With PBE0-D3(BJ) on r2SCAN+rVV10 geometries, we obtain for one CH4 molecule in C96H54 model of a-C:H at 36 at% H (site of lowest insertion energy in one supercell, nearest atom of the unperturbed glass 2.32 Å from its center, tightest contact H–H 1.84 Å) (remark: not checked against measurements; the glass is a bond-switching model) a binding energy of the dissolved species in the host (free gas as zero, negative if bound) of 0.37 eV.
With RPBE on rescaled r2SCAN geometries, we obtain for a carbon interstitial defect (C_i) in TiSi [No. 62] (minimum-energy position, for CH4 decomposing to dissolved C and free H2) (remark: not checked against measurements) an E_sol (no ZPE) of 3.02 eV and a ΔE_sol (with r2SCAN ZPE correction) of 2.47 eV.
With PBEsol on r2SCAN geometries, we obtain for a ruthenium substitutional on silicon (RuSi) in Ti3SiC2 [No. 194] (remark: not checked against measurements) an E_sol(Ru), μ_Ru = E_bulk(Ru), μ_Si = E_bulk(Si) of 1.43 eV.
Calculations on an interstitial Al solute atom in hydrogenated amorphous silicon carbonitride SiCN:H (21% H) (net charge +1, Fermi energy at midgap, cell average over ground-state sites) with DFT-r2SCAN (remark: not checked against measurements; the glass is a bond-switching model; the guest binds to a flaw of the glass in some cells; the glass settled further in some cells) yield a formation energy with μ_Al = E(bulk Al) of -1.64 eV and an E_sol vs. isolated Al atom of -5.23 eV.